DFT results

r2SCAN+rVV10 predicts that an unsupported 6-cation-layer slab model of the rutile (P42/mnm) SnO₂ (100) surface (2×1 cell, with 1 NH3 taken up on each face per 30 Å² cell) (remark: not checked against measurements; sensitive to the arrangement of H; the k-mesh can miss a band edge) has a χ (bulk CBM, two-surface average) of 4.51 eV.
ωB97M-V//ωB97X-D3(BJ) predicts that gaseous AuCl(PH3) (name: chloro(phosphine)gold) has a Cl 3p component of the MO emptied upon vertical ionization of 83 %, an Au 5d component of the MO emptied upon vertical ionization of 14 % and a r_rms (ionized orbital, vertical ionization) of 1.6 Å.